[PBEsol] hydroxylated α-cristobalite SiO2(101) (single silanols, 4.9 OH/nm²), band of the Si-O stretch of OH bonded to Si (2 modes per cell) at the reacting site before the step Hf-O-H* + InMe3 → Hf-O-InMe2* + CH4 (earlier: HfCl4 binds at O-H and loses Cl as HCl, then H2O replaces the grafted group's Cl with OH, releasing HCl (three times)), slab model with a cell area of 1.6 nm² (remark: not checked against measurements): per-cell infrared absorption intensity for light polarized normal to the surface = 67 km/mol